Computed values

With r2SCAN+rVV10, we obtain for trigonal CH6Cl3HgN (P32) a per-atom electron population of the occupied N(2p) states of 4.1, a centroid of the occupied N 2p PDOS (E_VBM = 0) of -7.33 eV, a per-atom electron population of the occupied H(1s) states of 0.6, a centroid of the occupied H 1s PDOS (E_VBM = 0) of -6.15 eV, a per-atom electron population of the occupied Hg(5d) states of 9.9 and a centroid of the occupied Hg 5d PDOS (E_VBM = 0) of -5.30 eV.
Calculations on cubic TiW2Mn (F-43m) with DFT-r2SCAN yield a per-atom electron population of the occupied Ti(3d) states of 2.9, a centroid of the occupied Ti 3d PDOS (E_F = 0) of -1.97 eV, a per-atom electron population of the occupied W(5d) states of 5.1, a centroid of the occupied W 5d PDOS (E_F = 0) of -2.51 eV, a per-atom electron population of the occupied Mn(3d) states of 5.7 and a centroid of the occupied Mn 3d PDOS (E_F = 0) of -2.29 eV.
With DFT-r2SCAN, we obtain for trigonal K2Li4UO6 (P-3m1) a per-atom electron population of the occupied K(3p) states of 5.9, a centroid of the occupied K 3p PDOS (E_VBM = 0) of -12.51 eV, a per-atom electron population of the occupied U(6d) states of 1.9, a centroid of the occupied U 6d PDOS (E_VBM = 0) of -3.23 eV, a per-atom electron population of the occupied U(5f) states of 2.5 and a centroid of the occupied U 5f PDOS (E_VBM = 0) of -1.67 eV.
With DFT-r2SCAN, we obtain for orthorhombic YPdIn4 (Cmcm) a per-atom electron population of the occupied In(5p) states of 2.1 and a centroid of the occupied In 5p PDOS (E_F = 0) of -3.37 eV.